r2SCAN meta-GGA predicts that H_i close to the Ge(001)–GeO2 boundary (0.1 Å into the Ge from interface 2, bonded to 1 O at charge +1, bonded to 1 O at charge -1) (remark: one site in one model; shallow levels aren't counted) has a defect charge stable across the Ge bandgap of 1 e. HISS predicts that a B atom on the Ge dangling-bond site, back-bonded to two Ge and one O, near the HfO2/Ge(001) interface (0.3 Å deep in Ge, interface 2, bottom Ge(001)/HfO2 interface) (remark: one site in one model; shallow levels aren't counted) has a defect charge stable across the Ge bandgap of 0.00 e.